DFT results

| Crystal | Symmetry | System | lab value | Functional | Remark | Result |
|---|---|---|---|---|---|---|
| MgCdTe2 | R3m | under +0.75% of biaxial strain in the (0001) plane ({111} on the underlying cubic axes) | - | HSE | - | calculated largest gap near E_F 2.149 eV; calculated energy separation between the highest filled and lowest empty states 2.149 eV |
| GeMg2N4Si | Pc | nitrogen-site sulfur (S_N) (site 1 of 4), 6.25% S-doped | - | DFT-LDA | - | calculated largest gap near E_F 3.117 eV; calculated energy separation between the highest filled and lowest empty states 0.000 eV |
| SrBe3O4 | P-62c | Ba substituting for Sr, 1 in 6 | - | r²SCAN | - | calculated largest gap near E_F 4.582 eV; calculated energy separation between the highest filled and lowest empty states 4.582 eV |
| GaIn2N3 | P3m1 | indium-site zinc (Zn_In) (site 1 of 2), substituted fraction x = 1/8 | - | HSE | - | calculated largest gap near E_F 0.965 eV; calculated energy separation between the highest filled and lowest empty states 0.000 eV |
| Cs2PdBr4 | P4/mmm | S substituting for Br, 1 in 16 | - | HSE06@PBE | doubtful | calculated largest gap near E_F 1.544 eV |
| MoSTe3W | P3m1 | - | - | HSE | - | calculated largest gap near E_F 0.908 eV; calculated energy separation between the highest filled and lowest empty states 0.908 eV |
| NaO3Cl | P-1 | Br substituting for Cl, 1 in 6 | - | HSE06@PBE | - | calculated largest gap near E_F 5.985 eV; calculated energy separation between the highest filled and lowest empty states 5.985 eV |
| Ge3N8Si3 | P-6 | germanium-site antimony (Sb_Ge), 16.7% Sb-doped | - | PBEsol+D3(BJ) | - | calculated largest gap near E_F 1.772 eV; calculated energy separation between the highest filled and lowest empty states 0.000 eV |
| KLaO6Ti2 | Amm2 | neutral titanium vacancy (V_Ti), cell size N_atoms = 40 | - | HSE | - | calculated largest gap near E_F 1.333 eV; calculated energy separation between the highest filled and lowest empty states 0.000 eV; net magnetic moment of the simulation cell (spin only) 4 Bohr magnetons; highest spin moment of any atom 0.916 Bohr magnetons |
| CuPt-ordered GaInP2 | R3m | indium-site magnesium (Mg_In), 25% Mg-doped | undoped GaInP2 (R3m): band gap = 1.8 eV (spontaneously ordered sample, approximate value) | r²SCAN | - | calculated largest gap near E_F 1.248 eV; calculated energy separation between the highest filled and lowest empty states 0.000 eV |
| C2GeSi | P3m1 | neutral carbon vacancy (V_C) (next to 1 Ge and 3 Si), -1% biaxial strain in the (0001) plane, 32-atom supercell | - | HSE | - | calculated largest gap near E_F 0.669 eV; calculated energy separation between the highest filled and lowest empty states 0.390 eV |
| GaInO4Zn | R3m | neutral oxygen vacancy (V_O) (next to 1 Ga and 3 In), cell size N_atoms = 28 | undoped GaInO4Zn (R-3m): band gap = 3.5 eV (single crystal) | HSE06@PBE | doubtful | calculated largest gap near E_F 1.623 eV |
| GaN | - | nitrogen-site sulfur (S_N), substituted fraction x = 1/18 | undoped GaN (wurtzite, P63mc): band gap = 3.4 eV (at Γ) | GGA-PBEsol | - | calculated largest gap near E_F 1.660 eV; calculated energy separation between the highest filled and lowest empty states 0.000 eV |
| Bi2Al4O9 | Pbam | neutral Al vacancy (6-fold site), 30-atom cell | - | GGA-PBEsol | doubtful: the moment doesn't fit the electron count, so bands are partly filled on this k-mesh | calculated largest gap near E_F 2.379 eV; calculated energy separation between the highest filled and lowest empty states 0.000 eV |
| anti-bixbyite Mg3P2 | - | - | band gap = 1.6 eV (approximate value) | PBE0 | - | calculated largest gap near E_F 2.890 eV; calculated energy separation between the highest filled and lowest empty states 2.890 eV |
| Al2BGaP4 | Pmm2 | - | - | r²SCAN | - | calculated largest gap near E_F 1.116 eV; calculated energy separation between the highest filled and lowest empty states 1.116 eV |